First-principles data

CaLaIr4As4 [P4/mmm], +4.5% biaxial strain in the (001) plane, other dimensions held by DFT (PBEsol) → density of states within about 0.2 eV of the Fermi level 0.646 states/eV per atom, energy relative to the unstrained cell 67.59 meV/atom, mean in-plane stress, positive in tension 11.61 GPa
Mg5Sn2 [C2/m] by DFT (PBEsol) (remark: doubtful) → density of states within about 0.2 eV of the Fermi level 0.406 states/eV per atom
PdCuIn2 [#187] by HISS → density of states within about 0.2 eV of the Fermi level 0.323 states/eV per atom
NpPt2Ge2 [#139] by PBEsol+SOC (remark: not the ground state) → density of states within about 0.2 eV of the Fermi level 1.567 states/eV per atom, largest spin moment on one atom 3.281 μB, largest orbital moment on one atom, in size 3.170 μB
Ni3Cu3Sn2 [#47] by r2SCAN meta-GGA → density of states within about 0.2 eV of the Fermi level 0.514 states/eV per atom, shear modulus (Hill average) 46.71 GPa, Young's modulus (Hill average) 127.6 GPa, Poisson's ratio (Hill average) 0.365, longitudinal speed of sound in a polycrystal 4.811 km/s, transverse speed of sound in a polycrystal 2.216 km/s
Cr2Co5Ni [#139] by r²SCAN+rVV10 → density of states within about 0.2 eV of the Fermi level 1.236 states/eV per atom, spin polarisation near the Fermi level 16.14 %, largest spin moment on one atom 1.890 μB
La4Pb2O [#139], uniaxial strain ε = -1.2% along [100] by DFT (PBEsol) → density of states within about 0.2 eV of the Fermi level 1.204 states/eV per atom, energy relative to the unstrained cell 1.382 meV/atom, uniaxial stress, positive in tension -0.997 GPa
Gd2MoO2 [I4/mmm], on the lattice of Gd2BiO2 by MVS → density of states within about 0.2 eV of the Fermi level 0.242 states/eV per atom, spin polarisation near the Fermi level -54.02 %, largest spin moment on one atom 6.772 μB
Ru2Pt7 [P-31m] by r²SCAN+SOC → density of states within about 0.2 eV of the Fermi level 1.339 states/eV per atom
TaAg6Sb [#123] by optB86b-vdW → density of states within about 0.2 eV of the Fermi level 0.761 states/eV per atom
Mg3Co4Ga [#123] by optB88-vdW+SOC → density of states within about 0.2 eV of the Fermi level 1.115 states/eV per atom, largest spin moment on one atom 0.613 μB, largest orbital moment on one atom, in size 0.064 μB
Zr2Ti2Ag [Cmmm] by LDA (VWN) → density of states within about 0.2 eV of the Fermi level 1.161 states/eV per atom
AuCu2Ag [#123] by r2SCAN meta-GGA → density of states within about 0.2 eV of the Fermi level 0.254 states/eV per atom, mean Fermi velocity 9.320 10⁵ m/s, shear modulus (Hill average) 38.09 GPa, Young's modulus (Hill average) 105.0 GPa, elastic constant C11 190.1 GPa, elastic constant C12 111.1 GPa
NpMn2 [#227] by r²SCAN-L → density of states within about 0.2 eV of the Fermi level 1.411 states/eV per atom, spin polarisation near the Fermi level 9.86 %, largest spin moment on one atom 1.705 μB [measured: NpMn2 (cubic Laves phase (MgCu2 type), Fd-3m): ordered moment 0.3 μB (for Np, neutron diffraction or Mössbauer)]
NbCu3 [Pm-3m], on the lattice of NbRu3 by r2SCAN meta-GGA (remark: doubtful) → density of states within about 0.2 eV of the Fermi level 0.843 states/eV per atom, largest spin moment on one atom 1.212 μB
La2Ni2SnSiP2 [P4mm] by WC → density of states within about 0.2 eV of the Fermi level 0.608 states/eV per atom
LuNiGa5 [#123], +4.5% (001) biaxial strain, out-of-plane dimension fixed by HSE12s → density of states within about 0.2 eV of the Fermi level 0.351 states/eV per atom, energy relative to the unstrained cell 39.33 meV/atom, mean in-plane stress, positive in tension 7.373 GPa
AgZrNO [#123], at 10 gigapascals by HSE06 hybrid DFT → density of states within about 0.2 eV of the Fermi level 0.171 states/eV per atom, mean Fermi velocity 7.993 10⁵ m/s
Ga3Se4 [#166] by optB88-vdW → density of states within about 0.2 eV of the Fermi level 0.170 states/eV per atom
RuCo2Al3 [P4/mmm] by r²SCAN+SOC → density of states within about 0.2 eV of the Fermi level 0.335 states/eV per atom
Sc2AgZn [#51], (001) plane strained biaxially by +1.5% by optB88-vdW → density of states within about 0.2 eV of the Fermi level 0.925 states/eV per atom
In3AlSb4 [#123] by MS2 (remark: doubtful) → density of states within about 0.2 eV of the Fermi level 0.530 states/eV per atom
NbPtTe4 [#10] by DFT (PBEsol) → density of states within about 0.2 eV of the Fermi level 0.640 states/eV per atom
TiMnTe4 [#164], +3% (0001) biaxial strain, out-of-plane dimension fixed by rev-vdW-DF2 → density of states within about 0.2 eV of the Fermi level 0.670 states/eV per atom, spin polarisation near the Fermi level -19.22 %, largest spin moment on one atom 2.972 μB, magnetocrystalline anisotropy (positive for an easy axis) 0.265 meV/atom, magnetocrystalline anisotropy per volume (positive for an easy axis) 1.556 MJ/m³, orbital moment of the most magnetic element 0.077 μB
TiWB2 [#38] by DFT (PBEsol) → density of states within about 0.2 eV of the Fermi level 0.211 states/eV per atom
Ta3WS6 [#146] by r2SCAN meta-GGA → density of states within about 0.2 eV of the Fermi level 0.550 states/eV per atom
B2 RhGa [#221] by DFT (PBEsol) → density of states within about 0.2 eV of the Fermi level 0.422 states/eV per atom, mean Fermi velocity 4.414 10⁵ m/s
CaAu3Ni2 [#191], in the unit cell of BaAu3Ni2 by r²SCAN+rVV10 (remark: doubtful: the cells may be in different spin or electronic states, so their differences needn't come from the stated change) → density of states within about 0.2 eV of the Fermi level 0.545 states/eV per atom
Fe5RhPt2 [#139], (001) plane strained biaxially by +2% by r2SCAN meta-GGA → density of states within about 0.2 eV of the Fermi level 0.814 states/eV per atom, spin polarisation near the Fermi level -68.03 %, largest spin moment on one atom 3.101 μB
Ti2CoAl5 [#12] by HISS → density of states within about 0.2 eV of the Fermi level 0.307 states/eV per atom, shear modulus (Hill average) 79.70 GPa, Young's modulus (Hill average) 196.3 GPa, Poisson's ratio (Hill average) 0.232, longitudinal speed of sound in a polycrystal 7.506 km/s, transverse speed of sound in a polycrystal 4.436 km/s
Pt2In3 [#164], uniaxial strain ε = -2% along [11-20] by vdW-DF → density of states within about 0.2 eV of the Fermi level 0.258 states/eV per atom
Y3GeC [#221], in the unit cell of Y3SnC by TM → density of states within about 0.2 eV of the Fermi level 0.466 states/eV per atom